Calculated properties

NH$_2$ adlayer on the Si-terminated CoSi$_2$ (111) facet (supercell area of 1.12 nm²) was studied in rev-vdW-DF2 (remark: not checked against measurements; the surface itself rearranges; may be far too high, as forms that rebuild the surface were set aside), where its average formation energy per adsorbed species at 17.0 per square nanometre, relative to NH$_3$ and H$_2$ in the gas phase equals 0.07 eV.